DFT results

alpha-cristobalite-like CO$_2$, (001) surface, 7.0 Å thick
functional: r²SCAN
remark: doubtful: it includes the strain energy of another functional's geometry
surface energy: -0.4 J m-2

Hg$_2$STe (space group R3m, #160), (11$\bar{2}$0) surface, 6.6 Å thick
functional: PBEsol
surface energy: 0.2 J m-2